Computed values

At the SG4 level, V6WFe in Amm2 (-0.5% biaxial strain in the (001) plane) shows a N(E) within ~0.2 eV of E_F of 1.112 states/eV per atom.

At the WC level, AuGe4P2 in C2/m shows a N(E) within ~0.2 eV of E_F of 0.289 states/eV per atom.

According to DFT (LDA), SnCd₃S₃Te in No. 38 has a N(E) within ~0.2 eV of E_F of 0.147 states/eV per atom.

At the mTASK level, Mg₂Ge₃ in No. 12 (remark: doubtful) shows a N(E) within ~0.2 eV of E_F of 0.279 states/eV per atom.

At the LDA (VWN) level, D03 triiron silicide (+2.4% uniaxial strain along [001]) shows a N(E) within ~0.2 eV of E_F of 1.064 states/eV per atom, a mean carrier speed at the Fermi energy of 1.786 10⁵ m/s, a degree of spin polarisation around E_F of 27.96 % and a largest atomic spin magnetic moment of 2.408 Bohr magnetons. Experiment gives unstrained Fe3Si (DO3, Fm-3m) an ordered moment of 2.23 μB (for Fe, D site, 8 nearest Fe neighbours, neutron diffraction).

At the DFT-r2SCAN level, C11b molybdenum digermanide (+1.6% uniaxial strain along [110], other dimensions held) shows a N(E) within ~0.2 eV of E_F of 0.152 states/eV per atom, a mean carrier speed at the Fermi energy of 4.111 10⁵ m/s, a total energy per atom referenced to zero strain of 4.248 meV/atom and a uniaxial stress (tension positive) of 5.846 GPa.

At the r²SCAN+SOC level, AuPd₂Pt in No. 123 (+3% biaxial strain in the (001) plane) shows a N(E) within ~0.2 eV of E_F of 1.197 states/eV per atom, a mean carrier speed at the Fermi energy of 2.787 10⁵ m/s and an average of the two in-plane principal stresses (tension taken as positive) of 3.422 GPa.

According to DFT-PBEsol, Sn₂Pt₂La in No. 129 has a N(E) within ~0.2 eV of E_F of 0.557 states/eV per atom.

At the DFT-HSE06 level, RhSn in P213 (at 4.5 GPa) shows a N(E) within ~0.2 eV of E_F of 0.173 states/eV per atom.

According to DFT (LDA), NiWAs2 in P63/mmc (on the lattice of NiWP2) has a N(E) within ~0.2 eV of E_F of 0.239 states/eV per atom.

According to DFT-PBEsol, Nb8Ni in Fmmm (at 4 GPa) has a N(E) within ~0.2 eV of E_F of 0.974 states/eV per atom.

According to LDA (VWN), HfNbSi2C4 in P3m1 has a N(E) within ~0.2 eV of E_F of 0.375 states/eV per atom.